Calculated properties

We ran PBEsol on a sheet of In2SeS (remark: without LO-TO splitting) and found that its ω_max(Γ) is 276 cm-1.

When orthorhombic Ge2PbSi (Pmm2, no. 25) is calculated with MACE-MPA-0 (machine-learned potential) (remark: without LO-TO splitting), the ω_max(Γ) is 294 cm-1.